Calculated properties

At the r²SCAN+rVV10 level, CuTa2Se6 (C2/m) shows a NN Cu–Se separation of 2.38 angstrom and a NN Ta–Se separation of 2.60 angstrom.

According to r2SCAN, monoclinic K4BaGe3O9 (C2, No. 5) has a NN Ge–O separation of 1.71 angstrom, a NN Ba–O separation of 2.50 angstrom and a NN K–O separation of 2.60 angstrom.

According to r2SCAN, monoclinic AgCrTiS4 (P2_1/m, No. 11) has a NN Cr–S separation of 2.37 angstrom, a NN Ti–S separation of 2.41 angstrom and a NN Ag–S separation of 2.59 angstrom.

According to r2SCAN, orthorhombic ordered Hf0.25Ti0.75 (Pmmn, No. 59) has a distance between nearest titanium atoms of 2.90 angstrom and a NN Hf–Ti separation of 2.97 angstrom.

According to r2SCAN, orthorhombic Sr6MgPd (Amm2, No. 38) has a NN Mg–Pd separation of 2.66 angstrom, a NN Sr–Pd separation of 3.19 angstrom, a NN Sr–Mg separation of 3.46 angstrom and a distance between nearest strontium atoms of 3.97 angstrom.

At the r2SCAN level, Y4Pd12Zn (Im-3m) shows a NN Pd–Zn separation of 2.41 angstrom, a distance between nearest palladium atoms of 2.75 angstrom and a NN Y–Pd separation of 2.96 angstrom.

At the r²SCAN+rVV10 level, CH5N7O3 (C2/c) shows a NN H–N separation of 1.01 angstrom, a NN O–N separation of 1.24 angstrom, a distance between nearest nitrogen atoms of 1.26 angstrom and a NN C–N separation of 1.31 angstrom.

At the r²SCAN+rVV10 level, triclinic C13H18BrNO2S (P-1, No. 2) shows a NN H–N separation of 1.02 angstrom, a NN C–H separation of 1.08 angstrom, a distance between nearest carbon atoms of 1.39 angstrom, a NN O–S separation of 1.44 angstrom and a NN C–Br separation of 1.99 angstrom.

At the r2SCAN level, cubic NaEuAlH6 (F-43m, No. 216) shows a NN Al–H separation of 1.73 angstrom, a NN Eu–H separation of 2.58 angstrom and a NN Na–H separation of 2.58 angstrom.

According to r2SCAN, orthorhombic Zr2Rh5Si3 (Cmc2_1, No. 36) has a NN Rh–Si separation of 2.32 angstrom, a NN Zr–Si separation of 2.67 angstrom and a NN Zr–Rh separation of 2.77 angstrom.

At the r2SCAN level, rhombohedral CuInCr4S8 (R3m, No. 160) shows a NN Cu–S separation of 2.29 angstrom, a NN Cr–S separation of 2.32 angstrom and a NN In–S separation of 2.54 angstrom.

According to r²SCAN+U, trigonal Cs3ThU2O9 (P3m1, No. 156) has a NN U–O separation of 2.09 angstrom, a NN Th–O separation of 2.32 angstrom and a NN Cs–O separation of 3.12 angstrom.

According to r2SCAN, hexagonal RhTa3S6 (P6_322, No. 182) has a NN Rh–S separation of 2.42 angstrom and a NN Ta–S separation of 2.45 angstrom.

According to r2SCAN, rhombohedral AgInSn2 (R3m, No. 160) has a NN Ag–Sn separation of 2.90 angstrom and a NN Ag–In separation of 2.97 angstrom.

According to r2SCAN, BaZnSn (P4/nmm) has a NN Zn–Sn separation of 2.87 angstrom and a NN Ba–Zn separation of 3.39 angstrom.

According to r²SCAN+rVV10, CsCaGaTe3 (Cmcm) has a NN Ga–Te separation of 2.58 angstrom, a NN Ca–Te separation of 3.13 angstrom and a NN Cs–Te separation of 3.84 angstrom.